Calculated properties

interfacial In dangling bond backed by two P and one O, with Cl added, in HfO₂ on In-terminated InP(001), 1.0 Å inside InP from interface 2, where its bottom cation-terminated (001) surface meets HfO₂ by r2SCAN meta-GGA (remark: one site in one model; shallow levels aren't counted; a lower structure may be missing; the passivant also bonds to other atoms) -> stable charge with the Fermi level at the VBM of InP 2 e, stable charge with the Fermi level at the CBM of InP 0.00 e
V_P near the interface of Al₂O₃ with the In-terminated (001) face of InP, d = 8.0 Å from interface 1 on the InP side, upper InP (001) face with cation termination contacting Al₂O₃, 4×In coordination by HSE06 hybrid DFT (remark: one site in one model; shallow levels aren't counted) -> stable charge with the Fermi level at the VBM of InP 1 e, stable charge with the Fermi level at the CBM of InP -1 e